Calculated properties

Q: What does r2SCAN give for Cu3AlGeS5 (space group Cc, no. 9)?
A: The net magnetic moment μ is 0.00 Bohr magnetons per atom.

Q: What does the Bethe-Salpeter equation (on r2SCAN's bands) give for biphenyl (C12H10)?
A: The BSE binding energy of the lowest singlet exciton is 1.431 eV, the energy of the first bright exciton relative to the lowest singlet exciton is 310 meV, the splitting between the lowest singlet and the first non-dark singlet is 310 meV and the energy of the lowest singlet exciton relative to the lowest triplet is 1096.9 meV.

Task: estimate the r2SCAN result for the (11-20) facet of 6H-carborundum (space group P6_3mc, no. 186).
Answer: surface energy γ 3.09 J/m2
As measured, SiC (phase not stated) has a mean surface energy of 2.8 J/m² (ceramic).

Task: estimate the r2SCAN, for the best-conducting or the mean polarisation result for intermetallic Y5Pt2In4 (space group Pbam, no. 55) (remark: above a zero of ε1 at 1.72 eV that is too damped to count).
Answer: lowest plasmon energy (best-conducting or mean polarization) 12.77 eV

Task: estimate the HSE06 result for CsGaAlTaO6 (space group I4_1/a, no. 88).
Answer: calculated E_g (direct) 5.18 eV, crystal density 4.28 g/cm³ and decomposition energy (negative if stable) 58 meV per atom

Q: What does r2SCAN+U give for the (10-14) facet of CoCr(BO3)2 (space group R-3, no. 148)?
A: The surface energy γ is 1.15 J/m2.

Task: estimate the r2SCAN result for Al2Si2O7 (space group P2_1/c, no. 14).
Answer: r2SCAN phonon thermal conductivity in the a direction at 300 K from Boltzmann transport theory 19.55 W/(m K), κ_ph(300 K) parallel to b from the Peierls–Boltzmann equation at the r²SCAN level 18.90 W/(m K), κ_ph ∥ c (300 K, BTE, r2SCAN) 17.80 W/(m K), mean free path above which phonons carry half of the heat at 300 K (Boltzmann transport, r²SCAN) 111.0 nm, average LTC at 300 K excluding isotope scattering, from r2SCAN Boltzmann transport calculations 19.12 W/(m K) and proportion of heat-carrying phonon scattering due to four-phonon interactions in an r2SCAN BTE calculation at 300 K 6.9 %

Q: What does harmonic phonons in HSE06 (as a correction to r2SCAN's) give for K2CuAuS4 (potassium copper gold sulfide) (space group Amm2, no. 38) (element: Cu)?
A: The lowest HSE06 optical phonon frequency at Γ (negative if imaginary) is 28 1/cm, the HSE06 hybrid-functional frequency of the top Gamma-point mode excluding the LO shift is 404 1/cm, the wavenumber of the softest cell-doubling phonon with the HSE06 hybrid functional (negative when imaginary) is 20 1/cm, the largest imaginary phonon frequency (HSE06, given as negative, 0 if none) is 0 1/cm, the phonon ω_max (HSE06) is 407 1/cm and the HSE06 mean phonon frequency ⟨ω⟩ is 180 1/cm.

Q: What does PBEsol give for the (010) facet of Ni12B3P (space group Pm, no. 6) (no spin)?
A: The surface energy γ is 2.64 J/m2.

Q: What does PBEsol, with HSE06's band energies give for ordered W0.5Mo0.5Se2 (space group P-6m2, no. 187) (carriers: holes)?
A: The μ_h (best axis, full matrix elements) is 480 cm2/V·s, the hole mobility μ_h in the ab plane is 480 cm2/V·s, the hole mobility parallel to the c axis of a uniaxial crystal is 190 cm2/V·s, the weighted hole mobility μ(m*_DOS/m_e)^(3/2) is 250 cm2/V·s, the momentum relaxation time τ_m for holes is 160 fs and the magnitude of the thermoelectric power α for hole doping of 10¹⁸ cm⁻³ within that model is 410 μV K⁻¹.

Task: estimate the r2SCAN result for Tm2BeB3C2 (space group Amm2).
Answer: volume per atom 10.7 Å³/atom

Q: What does r2SCAN give for MgNi3Rh3P4 (magnesium nickel rhodium phosphide) (space group P-6m2, no. 187)?
A: The crystal density is 7.49 g/cm³, the decomposition energy (negative if stable) is 34 meV per atom, the cohesion energy is 4.83 eV per atom and the total DOS at the Fermi energy is 0.39 per eV per atom.

Task: estimate the HSE06 result for Ba2Cu3O5 (barium copper oxide) (space group Cmmm, no. 65) (remark: without scattering by spins).
Answer: κ_lat (a axis, 300 K, HSE06 BTE) 6.74 W/(m K), lattice contribution to the thermal conductivity along b at 300 K (Boltzmann transport, HSE06 hybrid functional) 5.07 W/(m K), phonon thermal conductivity along c at 300 K from Boltzmann transport calculations with the HSE06 hybrid functional 3.15 W/(m K), average isotopically pure lattice thermal conductivity at 300 K (BTE, HSE06) 5.01 W/(m K) and phonon thermal conductivity in the direction of highest conductivity at 300 K from HSE06 Boltzmann transport calculations 6.74 W/(m K)

Task: estimate the r2SCAN+D4, with independent particles result for WMo2B3 (tungsten molybdenum boride) (space group Cmcm, no. 63).
Answer: film k at 248 nm 2.48 and refractive index n of the film at 248 nm 3.24

Task: estimate the r2SCAN+rVV10 result for LiIn4P3TeS (space group R3m, no. 160).
Answer: volume per atom 26.1 Å³/atom

Q: What does AMSET (on HSE06's bands) give for KZnGaAs2 (space group Pnma) (wavelength: 940, thickness: 600, diameter: 5, bias: 1.2, gap: HSE06, bands: hse06)?
A: The μ_n (photodiode) is 107.1 cm2/V·s and the hole mobility in the photodiode is 146.8 cm2/V·s.

Q: What does r2SCAN+rVV10 give for the (001) surface of PtTe5 (space group P21/m)?
A: The work function φ is 5.26 eV.

Task: estimate the r2SCAN result for BaHf2N3 (space group P-3m1).
Answer: width of the energy window where the principal components of Re ε differ in sign 0.00 eV, chroma 24, lightness index L* 38, CIE a* 12, yellowness (b*) -21 and lowest plasma energy ħω_p over all polarisations 2.24 eV

Task: estimate the r2SCAN result for sodium fluoroberyllate (Na2BeF4) (space group Cmcm, no. 63).
Answer: crystal density 2.66 g/cm³ and cohesion energy 4.59 eV per atom
Experimentally, Na2BeF4 (orthorhombic, Pnma) has a density of 2.47 g/cm³ (298 K).

Task: estimate the a learned potential, Reuss's bound at 300 K, on a structure that the potential relaxed and DFT didn't result for Ca6Al7O16 (space group I-43d).
Answer: Reuss bulk modulus at 300 K from a machine-learning interatomic potential 103.9 GPa

Task: estimate the r2SCAN result for SrNiH3 (strontium nickel hydride) (space group Pm-3m, no. 221).
Answer: volume per atom 9.8 Å³/atom

Task: estimate the r2SCAN result for Cs3AuSi4 (cesium gold silicide) (space group Pmmn, no. 59) (temperature: 300).
Answer: lattice thermal conductivity along the most conductive direction at 300 K (BTE, r2SCAN) 0.68 W/(m K), average LTC at 300 K excluding isotope scattering, from r2SCAN Boltzmann transport calculations 0.51 W/(m K), proportion of heat-carrying phonon scattering due to four-phonon interactions in an r2SCAN BTE calculation at 300 K 18.7 %, mean free path above which phonons carry half of the heat at 300 K (Boltzmann transport, r²SCAN) 9.4 nm, r2SCAN phonon thermal conductivity in the a direction at 300 K from Boltzmann transport theory 0.48 W/(m K) and κ_ph(300 K) parallel to b from the Peierls–Boltzmann equation at the r²SCAN level 0.35 W/(m K)

Q: What does r2SCAN's bands fitted to HSE06's (with spin-orbit coupling) give for PbGe2Te3 (space group P3m1, no. 156) (temperature: 900, bands: hse06, carriers: electrons, doping: 19)?
A: The E_g used (HSE06+SOC) is 0.58 eV.

Q: What does r2SCAN give for ordered Mg2.5Zn0.5Sb2 (space group Pm, no. 6)?
A: The ΔE_f is -0.42 eV per atom.